formula	space group	method	remark	bulk modulus [GPa]
SrFeIrP2	I-4m2	DFT-PBEsol	-	100
ordered Mg0.6Hg0.4Se	R3m, rhombohedral	PET-OMAD-S (machine-learned potential)	-	48
Mo2Nb3	I4/mmm, tetragonal	DFT-HSE06	-	221
Cd2AgCuBa2S5	Cm, monoclinic	PET-OMAD-S+D3(BJ) (machine-learned potential)	-	53
Nb2TaTi	Pmmm, orthorhombic	DFT-PBEsol	-	171
NiCuAl2	P-6m2	EAM (force field)	doubtful: it relaxed to a cell whose proportions differ from the given one's by over 8%	74
PdSnSb2	Cmmm	HISS	-	73
Pd3Ni2CoFe6	C2/m, monoclinic	EAM (force field)	-	151
Cu2Mo	P6/mmm, hexagonal	MACE-MPA-0 (machine-learned potential)	-	211
ordered Hg0.25Zn0.75Se0.75Te0.25	P3m1, trigonal	PET-MAD-S 1.6 (machine-learned potential)	-	52
Rb5CsCl2Br4	C2/m, monoclinic	DFT-PBEsol	-	14
ZnMg5Te6	P31m, trigonal	PET-OMat-S+D3(BJ) (machine-learned potential)	-	40